## bulk MgCl2 crystal (space group R-3m), etch reaction MgCl2(s) + HCOOH(g) → MgCl(HCOO)(g) + HCl(g)
RPBE//r²SCAN+rVV10 results
remark: only r2SCAN+rVV10 has a lab check's verdict
overall reaction energy per atom removed: 1.39 eV